Simulation summary

| Formula | Space group | Method | Phonon-limited resistivity at 300 K along the best direction [μΩ cm] | Ratio of the highest to the lowest resistivity by direction | Phonon-limited resistivity at 77 K by Ziman's formula [μΩ cm] | Rise of the phonon-limited resistivity with temperature at 300 K [% per K] | Drude lifetime of the electrons at 300 K [fs] | Plasma energy in PBEsol [eV] |
|---|---|---|---|---|---|---|---|---|
| LaZnAl3 | I4mm | DFT (PBEsol) | 23.73 | 1.18 | 3.74 | 0.37 | 17.2 | 3.37 |